Calculated properties

1. Zn2SeTe [P2]: MACE-MPA-0 (machine-learned potential) GH 26.63 GPa, E_VRH 69.34 GPa
2. In2GaAs3 [Imm2]: LDA (remark: doubtful) GH 31.59 GPa, E_VRH 81.38 GPa, Poisson's ratio from the Hill-averaged bulk and shear moduli 0.288, theoretical Vickers hardness (Hv, empirical model) 4.770 GPa, speed of sound (longitudinal, polycrystalline) 4.327 km s⁻¹, shear sound speed (polycrystalline) 2.361 km s⁻¹
3. ZrSiO4 [F-43m, no. 216]: PBE GH 20.22 GPa, E_VRH 56.94 GPa, elastic stiffness coefficient c11 120.7 GPa, elastic stiffness coefficient c12 93.95 GPa, elastic stiffness coefficient c44 26.70 GPa [measured: ZrSiO4 (zircon, I41/amd): shear modulus 109 GPa (single crystal, 298 K, isotropic average, nonmetamict), Young's modulus 226 GPa (ceramic, 293 K, sintered thin rods)]
4. Al7PAs6 [R3m, no. 160]: SevenNet-0 (machine-learned potential) GH 35.62 GPa, E_VRH 91.78 GPa, elastic stiffness coefficient c11 126.2 GPa, elastic stiffness coefficient c12 49.33 GPa, elastic stiffness coefficient c13 42.88 GPa, elastic stiffness coefficient c33 128.3 GPa
5. ErCoCuB2 [I-4m2, no. 119]: MACE-MPA-0 (machine-learned potential) GH 88.20 GPa, E_VRH 222.5 GPa, elastic stiffness coefficient c11 279.2 GPa, elastic stiffness coefficient c12 112.1 GPa, elastic stiffness coefficient c13 107.6 GPa, elastic stiffness coefficient c33 202.3 GPa
6. PdNi3Ge2Si2 [Pm, no. 6]: SevenNet-l3i5 (machine-learned potential) GH 39.73 GPa, E_VRH 109.2 GPa
7. LaSc2N3 [P-3m1]: MACE-MPA-0 (machine-learned potential) GH 106.7 GPa, E_VRH 263.4 GPa, elastic stiffness coefficient c11 290.1 GPa, elastic stiffness coefficient c12 88.26 GPa, elastic stiffness coefficient c13 96.49 GPa, elastic stiffness coefficient c33 355.0 GPa
8. Cd6S3SeTe2 [P3m1, no. 156]: Stillinger-Weber (force field) GH 28.45 GPa, E_VRH 72.04 GPa, elastic stiffness coefficient c11 87.64 GPa, elastic stiffness coefficient c12 32.16 GPa, elastic stiffness coefficient c13 30.66 GPa, elastic stiffness coefficient c33 99.92 GPa
9. MnCo4Ni3 [P-4m2, no. 115]: SevenNet-l3i5 (machine-learned potential) GH 89.09 GPa, E_VRH 226.0 GPa, elastic stiffness coefficient c11 223.2 GPa, elastic stiffness coefficient c12 133.8 GPa, elastic stiffness coefficient c13 126.0 GPa, elastic stiffness coefficient c33 244.5 GPa
10. Nb4Zr2C3 [C2/m, no. 12]: PET-OMAD-S (machine-learned potential) GH 57.07 GPa, E_VRH 153.0 GPa, Poisson's ratio from the Hill-averaged bulk and shear moduli 0.341, speed of sound (longitudinal, polycrystalline) 5.647 km s⁻¹, shear sound speed (polycrystalline) 2.776 km s⁻¹, elastic-constant Debye temperature TD 378.8 K
11. ordered Ta0.2Nb0.8N [R-3m, no. 166]: PET-OMat-S (machine-learned potential) GH 72.41 GPa, E_VRH 199.7 GPa, elastic stiffness coefficient c11 372.7 GPa, elastic stiffness coefficient c12 205.9 GPa, elastic stiffness coefficient c13 251.5 GPa, elastic stiffness coefficient c33 308.7 GPa
12. CSi7 [Pm, no. 6]: PET-OMAD-S (machine-learned potential) GH 59.27 GPa, E_VRH 148.9 GPa, Poisson's ratio from the Hill-averaged bulk and shear moduli 0.256, theoretical Vickers hardness (Hv, empirical model) 8.950 GPa, speed of sound (longitudinal, polycrystalline) 8.463 km s⁻¹, shear sound speed (polycrystalline) 4.846 km s⁻¹
13. Ti4Sn2CN [P-3m1]: PET-OMat-S (machine-learned potential) GH 78.26 GPa, E_VRH 196.1 GPa, elastic stiffness coefficient c11 216.3 GPa, elastic stiffness coefficient c12 71.91 GPa, elastic stiffness coefficient c13 92.35 GPa, elastic stiffness coefficient c33 249.2 GPa
14. LaSi2TaO8 [I-4m2, no. 119]: r2SCAN GH 73.13 GPa, E_VRH 195.3 GPa, elastic stiffness coefficient c11 362.4 GPa, elastic stiffness coefficient c12 52.07 GPa, elastic stiffness coefficient c13 131.4 GPa
15. CsBa2PI2 [P-6m2]: SevenNet-l3i5 (machine-learned potential) GH 10.34 GPa, E_VRH 26.07 GPa, elastic stiffness coefficient c11 37.54 GPa, elastic stiffness coefficient c12 13.50 GPa, elastic stiffness coefficient c13 8.68 GPa, elastic stiffness coefficient c33 29.18 GPa
16. KYF4 [R-3m, no. 166]: PBE GH 26.42 GPa, E_VRH 67.23 GPa, elastic stiffness coefficient c11 97.08 GPa, elastic stiffness coefficient c12 44.99 GPa, elastic stiffness coefficient c13 25.24 GPa
17. InN [P63/mmc]: rev-vdW-DF2 GH 32.44 GPa, E_VRH 90.72 GPa, E − EWZ 344.2 meV per atom, Poisson's ratio from the Hill-averaged bulk and shear moduli 0.398
18. ordered Cd0.5Zn0.5Se0.75Te0.25 [Pmm2, no. 25]: Stillinger-Weber (force field) GH 29.26 GPa, E_VRH 75.46 GPa
19. β-InSe [P6_3/mmc, no. 194]: PET-OMat-S+D3(BJ) (machine-learned potential) GH 14.25 GPa, E_VRH 36.51 GPa, elastic stiffness coefficient c11 61.25 GPa, elastic stiffness coefficient c12 22.18 GPa, elastic stiffness coefficient c13 13.05 GPa, elastic stiffness coefficient c33 39.53 GPa
20. CoCu7In4 [P-3m1, no. 164]: PET-OMat-S (machine-learned potential) GH 16.78 GPa, E_VRH 47.81 GPa, elastic stiffness coefficient c11 167.7 GPa, elastic stiffness coefficient c12 89.92 GPa, elastic stiffness coefficient c13 66.42 GPa, elastic stiffness coefficient c33 172.8 GPa
21. ordered Ta0.5Nb0.5VO5 [P4, no. 75]: PBEsol GH 50.23 GPa, E_VRH 119.2 GPa, elastic stiffness coefficient c11 162.4 GPa, elastic stiffness coefficient c12 -10.73 GPa, elastic stiffness coefficient c13 32.26 GPa
22. ordered Ga0.5Al0.5Sb [P-4m2, no. 115]: AM05 GH 31.49 GPa, E_VRH 78.67 GPa, elastic stiffness coefficient c11 99.48 GPa, elastic stiffness coefficient c12 19.85 GPa, elastic stiffness coefficient c13 37.43 GPa
23. Sn2CGe [P3m1, no. 156]: MACE-MPA-0 (machine-learned potential) GH 23.89 GPa, E_VRH 63.88 GPa, elastic stiffness coefficient c11 90.95 GPa, elastic stiffness coefficient c12 45.67 GPa, elastic stiffness coefficient c13 50.48 GPa, elastic stiffness coefficient c33 120.0 GPa
24. vacancy-ordered double perovskite Rb2TiCl6: BLYP GH 5.59 GPa, E_VRH 14.47 GPa, elastic stiffness coefficient c11 17.52 GPa, elastic stiffness coefficient c12 8.69 GPa, elastic stiffness coefficient c44 6.56 GPa